Calculated properties

formula & space group & system & method & remark & calculated band gap [eV] \\
\hline
MoIr$_2$Si$_2$ & P$\bar{3}$m1 & - & HSE & - & 0.00 \\
La$_2$GaAl$_2$Ge & P$\bar{6}$m2 & - & LAK & - & 0.00 \\
ScYN$_2$ & Cmmm & on the lattice of ScInN2 & r²SCAN & - & 0.31 \\
MgScAg$_2$ & Fm$\bar{3}$m & on the lattice of MgScCu2 & r²SCAN & - & 0.00 \\
BaAg$_2$SiSe$_2$S$_2$ & Fmm2 & - & DSH & - & 2.24 \\
ScHf3N2S2 & P3m1 & - & DFT-LDA & - & 0.00 \\
α-oxygen (O) & - & - & DFT-LDA & - & 0.50 \\
Rb$_4$NaH$_5$ & R$\bar{3}$m & - & GGA-PBEsol & - & 2.68 \\
Pt$_3$S$_2$Se$_4$ & P3m1 & - & r2SCAN+rVV10 & doubtful: so small a gap may close between the k-points & 0.08 \\
In$_4$AlPAs$_4$ & Imm2 & +1% uniaxial strain along [100] & HSE & - & 0.92 \\
Ga$_3$As$_2$Sb & Pmn2$_1$ & on the lattice of Al3As2Sb & WC & - & 0.00 \\
Na2CaGeCl6 & R3 & - & HSE & - & 5.06 \\
MgRuSn & Pmmm & - & SCAN & - & 0.00 \\
RbTlO$_2$ & R$\bar{3}$m & - & GGA-PBEsol & - & 0.92 \\
TaMo$_5$Rh$_2$ & P$\bar{4}$m2 & on the lattice of TaV5Rh2 & HSE & - & 0.00 \\
NaLiAu$_2$F$_8$ & C2/m & +3.6% biaxial strain in the (001) plane, other dimensions held & GW (G₀W₀@r2SCAN) & - & 6.80 \\